DFT results

LiGe3P3 [Pmc2_1] by DFT (PBE) → formation energy per atom -0.20 eV per atom